Computed values

BaTi4O9 (Pmmn) by DFT-r2SCAN → dimensionless Fröhlich coupling strength for electrons 3.94, polaron binding energy for electrons 309 meV, effective mass of the electron polaron 7.6 m₀
Sr2Co5B4 (Fmmm, no. 69) by r2SCAN + spin-orbit coupling → MAE per unit volume 0.069 MJ/m³, magnetic anisotropy energy (MAE) 0.019 meV per magnetic atom
RbScPuCl6 (P-31c) by r2SCAN+rVV10 shifted to the HSE06 gap → refractive index at a wavelength of 589 nm 0.69
Hf4MnCo3 (Pmmm, no. 47) by r2SCAN + spin-orbit coupling → MAE per unit volume 0.29 MJ/m³, magnetic anisotropy energy (MAE) 0.076 meV per magnetic atom
Ta4FePt (P4/mcc, no. 124) by r2SCAN + spin-orbit coupling → orbital moment of Fe for c-axis magnetisation 0.055 μ_B, orbital moment of Pt for c-axis magnetisation 0.012 μ_B
chalcopyrite zinc silicon nitride by DFT-r2SCAN → refractive index n_⊥ for polarisation normal to c 2.216, n_c 2.185; vs experiment: ZnSiN2 (Pna21): refractive index 2.179 (film, at 676.4 nm, in the basal plane, TE min guided mode, assumed to be n_x), refractive index 2.205 (film, at 676.4 nm, along c, TE max guided mode, assumed to be n_z)
Ba2SrOsO6 (I4/m, no. 87) by DFT-r2SCAN → Curie–Weiss θ -7.4 K, maximum magnon velocity 8.0 km/s, slowest spin-wave velocity v_sw 5.9 km/s
Rb6Cl5 (C2/m, no. 12) by r2SCAN+rVV10 → formation energy relative to the convex hull 35 meV per atom, cohesive energy 3.09 eV per atom, theoretical density 2.68 g/cm3